{"formula": "monoclinic ZnCd2HgS3Se", "sg": "Pm, No. 6", "xc": "r²SCAN+SOC", "hole effective mass (harmonic mean over directions) [m0]": 0.260, "mixing energy relative to Cd3HgS3Se and Zn3HgS3Se in the Amm2 structure [meV per atom]": 16.40}
{"formula": "monoclinic CsRbNa2TiTe4", "sg": "P2, No. 3", "xc": "v2-sregTM", "hole effective mass (harmonic mean over directions) [m0]": 0.971}
{"formula": "hexagonal LiBaAs", "sg": "P63/mmc, No. 194", "xc": "LDA", "hole effective mass (harmonic mean over directions) [m0]": 0.178}
{"formula": "Y2In3Ga3N8", "sg": "P3m1", "xc": "TASK", "hole effective mass (harmonic mean over directions) [m0]": 0.592}